Task: estimate the r²SCAN result for NiCu₄Zn (113) (Pmma) (remark: on (113), nearest to Ni).
Answer: ΔE‡_diss(H₂*, r²SCAN) 0.03 eV, energy of dissociatively adsorbed H₂ with adjacent fragments, using the r²SCAN functional -1.26 eV and DFT-r2SCAN transition-state energy for bond cleavage in H₂ -0.42 eV

Task: estimate the r²SCAN result for YGe₃ (131) (Cmcm) (remark: on (131), next to Ge and Y).
Answer: ΔE‡_diss(H₂*, r²SCAN) 0.64 eV, r²SCAN barrier height Eb for dissociative chemisorption of gaseous H₂ 0.43 eV, energy of dissociatively adsorbed H₂ with adjacent fragments, using the r²SCAN functional 0.02 eV and DFT-r2SCAN transition-state energy for bond cleavage in H₂ 0.43 eV

Task: estimate the r²SCAN result for TlCu₆Pd₂₅S₁₄ (101̄) (Pm) (remark: on the TlCuPd4 side of (10−1), next to Pd).
Answer: ΔE‡_diss(H₂*, r²SCAN) 0.10 eV and DFT-r2SCAN transition-state energy for bond cleavage in H₂ -0.62 eV

Q: What does r²SCAN give for the (11-20) surface of CoNiAlSi2 (P3m1) (remark: on (11−20), next to Co)?
A: The ΔE‡_diss(H₂*, r²SCAN) is 0.01 eV and the DFT-r2SCAN transition-state energy for bond cleavage in H₂ is -0.36 eV.